Simulation summary

Formula & Method & Remark & Γ_hop per path on the terrace at 25 °C [s⁻¹] & Γ_hop per path on the terrace at 100 °C [s⁻¹] & Γ_hop per path on the terrace at 250 °C [s⁻¹] & Γ_hop per path on the terrace at 400 °C [s⁻¹] \\
\hline
adsorbed Mo monomer at a type-B step (triangular microfacet) on Rh(111) & transition-state theory on PBEsol & the same calculation in r2SCAN+rVV10 missed its lab check on barriers; the adatom is metastable, as it's lower once it enters or rearranges the surface & 150000 & 4.4e+06 & 2.1e+08 & 1.9e+09 \\
isolated Cu adatom at an Ta-alloyed A-type step edge on Cu(111) (Ta in alternate edge sites) & transition-state theory on RPBE with r²SCAN+rVV10's prefactor & the same calculation in r2SCAN+rVV10 missed its lab check on barriers; the added element's arrangement is assumed; only a scale, as the barrier is under 3 kT & 1.8e+11 & 2.9e+11 & 5e+11 & 6.8e+11 \\
a single Ru adatom at a B step (with a triangular microfacet), with Ti in every third site of its edge, of Ru(0001) & transition-state theory on RPBE with PBEsol's prefactor & the same calculation in r2SCAN+rVV10 missed its lab check on barriers; the adatom is metastable, as it's lower once it enters or rearranges the surface; functionals disagree on its spin; the added element's arrangement is assumed & 2.3 & 640 & 400000 & 1.4e+07 \\
single Rh atom adsorbed at a close-packed step of Ir(100) & transition-state theory on PBEsol with r²SCAN+rVV10's prefactor & the same calculation in r2SCAN+rVV10 missed its lab check on barriers & 7.3e-06 & 0.025 & 270 & 46000 \\